Calculated properties

Zn4SiGe3O12 (Cm) by evGW0@r2SCAN -> calculated bandgap energy 5.87 eV
tetragonal Sn<sub>8</sub>GePb<sub>7</sub> (P-4) by r²SCAN -> volume 37.4 Å³/atom
orthorhombic Pt<sub>2</sub>Co<sub>3</sub>W<sub>3</sub> (Pmm2) by MACE-MPA-0 (machine-learned potential) (remark: without LO-TO splitting) -> maximum zone-center phonon frequency (no LO-TO splitting) 217 cm-1
orthorhombic CuLaCaSSe<sub>2</sub> (Cmcm) by GAM -> calculated bandgap energy 1.44 eV
Bi2Sb2Te3 (R-3m) by rVV10 -> bulk modulus 36 GPa
AgGaSO (C2) by GGA-PBEsol (remark: doubtful: a label or description may not fit the structure that was computed) -> reflectance R at λ = 589 nm 23.17 %, index of refraction n for 589 nm light 2.818, extinction coefficient k at 589 nm 0.307, index of refraction n for 193 nm light 2.246, extinction coefficient k at 193 nm 1.441
cubic double perovskite WZnBa<sub>2</sub>O<sub>6</sub> by GGA-PBEsol -> bulk modulus 143 GPa
cubic Ni<sub>3</sub>VSe<sub>4</sub> (P-43m) by r²SCAN -> a-axis lattice constant 5.397 Å, crystallographic density D<sub>x</sub> 5.733 g/cm³, average nearest-neighbor distance ⟨d<sub>NN</sub>⟩ 2.338 Å
rhombohedral CdNaI<sub>3</sub> (R-3) by MACE-MPA-0 (machine-learned potential) -> elastic stiffness c44 4.67 GPa, polycrystalline Poisson's ratio ν (Hill average) 0.370, aggregate compressional wave velocity V<sub>P</sub> 2.251 km s⁻¹, polycrystalline transverse sound velocity 1.021 km s⁻¹, Debye temperature Θ<sub>D</sub> from the average sound velocity 102.1 K
tetragonal Y<sub>5</sub>CSe<sub>4</sub> (I4/m) by r2SCAN+SOC -> density of states N(E) averaged over approximately E<sub>F</sub> ± 0.2 eV 0.436 states/eV per atom
tetragonal NiPt<sub>2</sub>Lu (P4/mmm) by GGA-PBEsol -> bulk modulus 191 GPa
monoclinic Sn<sub>5</sub>Fe<sub>4</sub>Si<sub>3</sub> (C2), in the unit cell of Fe<sub>4</sub>Si<sub>3</sub>Ge<sub>5</sub> by GGA-PBEsol -> average nearest-neighbor distance ⟨d<sub>NN</sub>⟩ 2.209 Å, mean distance d<sub>avg</sub> of the 3 nearest atoms from the Sn site 2.355 Å
orthorhombic Co<sub>2</sub>S (Cmcm), under 6 GPa by vdW-DF2 -> volume 14.0 Å³/atom
enstatite (MgSiO<sub>3</sub>), [010]–[001] shear strain: +1.5% by r²SCAN -> calculated bandgap energy 5.69 eV [experiment: unstrained MgSiO3 (enstatite, Pbca): band gap = 8.8 eV (300 K, normal-incidence specular reflectance)]
rhombohedral SmKSe<sub>2</sub> (R-3m), under uniaxial strain of +2% in the [11-20] direction, other dimensions fixed by GGA-PBEsol -> net spin moment 1.25 μB/atom
BaTiPb2O6 (F-43m) by SevenNet-0 (machine-learned potential) -> lowest optical-branch frequency at the BZ center (negative for an imaginary mode) -126.2 cm-1
tetragonal Ti<sub>2</sub>CeB<sub>2</sub> (I4/mmm) by r²SCAN -> ΔH<sub>f</sub> -0.27 eV per atom
Pb5HgSe3Te3 (P3m1) by GFN1-xTB (tight binding) -> arithmetic mean of the Voigt and Reuss shear moduli 41.48 GPa, modulus of elasticity (Hill average) 107.9 GPa, elastic stiffness c11 136.9 GPa, elastic stiffness c12 47.89 GPa, elastic stiffness c13 80.05 GPa, elastic stiffness c33 122.5 GPa
orthorhombic AuFe<sub>8</sub> (Immm), AFM stacking of FM (001) layers by HSE -> net spin moment 0.00 μB/atom
cubic CoMoSi (F-43m) by GGA-PBEsol -> ΔE (vs. Pnma phase) 302.8 meV atom⁻¹, polycrystalline Poisson's ratio ν (Hill average) 0.323, aggregate compressional wave velocity V<sub>P</sub> 6.830 km s⁻¹, polycrystalline transverse sound velocity 3.495 km s⁻¹, Debye temperature Θ<sub>D</sub> from the average sound velocity 486.0 K
hexagonal PdTiSc (P-62m) by BEEF-vdW -> density of states N(E) averaged over approximately E<sub>F</sub> ± 0.2 eV 1.003 states/eV per atom
orthorhombic Ru<sub>2</sub>GdGeC (Cmcm) by PET-OMat-S (machine-learned potential) -> bulk modulus 161 GPa
orthorhombic CdCu<sub>2</sub>SiSe<sub>2</sub>Te<sub>2</sub> (Fmm2), -2.25% isotropic strain within the (100) plane by HSE -> calculated lowest direct bandgap 1.184 eV, elastic strain energy 8.502 meV atom⁻¹, mean biaxial stress (tension positive) -2.327 GPa
trigonal CdPb<sub>5</sub>S<sub>3</sub>Te<sub>3</sub> (P3m1) by r²SCAN -> CBM effective mass 0.28 mₑ
tetragonal AlLiS<sub>2</sub> (I-42d) by r²SCAN -> volume 19.9 Å³/atom
orthorhombic Hg<sub>2</sub>Mg<sub>3</sub>S<sub>4</sub>Te (Imm2) by TPSS (remark: doubtful: it includes the strain energy of another functional's geometry) -> ΔH<sub>f</sub> -0.85 eV per atom
C12H6Se6 (C2/c), at 6 GPa by BEEF-vdW -> calculated bandgap energy 0.49 eV
orthorhombic MnIr<sub>5</sub>Ti<sub>2</sub> (Amm2) by r²SCAN -> density of states N(E) averaged over approximately E<sub>F</sub> ± 0.2 eV 0.710 states/eV per atom, spin polarisation in the vicinity of the Fermi level 0.63 %, maximum spin magnetic moment on a single atom 3.552 μB
NiMo7 (P4/mmm) by MACE-MPA-0 (machine-learned potential) (remark: without LO-TO splitting) -> maximum zone-center phonon frequency (no LO-TO splitting) 222 cm-1
trigonal Al<sub>3</sub>Ga<sub>3</sub>As<sub>2</sub>Sb<sub>4</sub> (P3m1), -0.8% isotropic strain within the (10-10) plane by GGA-PBEsol -> elastic strain energy 1.331 meV atom⁻¹, mean biaxial stress (tension positive) -0.943 GPa
trigonal FeYI (P-3m1), in the unit cell of YGaI by vdW-DF2 -> net spin moment 0.35 μB/atom
Ti3Re8Al (P3m1), +3% biaxial strain in the (0001) plane by optB88-vdW (remark: doubtful: the average over energy may be far from the value at the Fermi level itself, and can even change the other way) -> density of states N(E) averaged over approximately E<sub>F</sub> ± 0.4 eV 0.869 states/eV per atom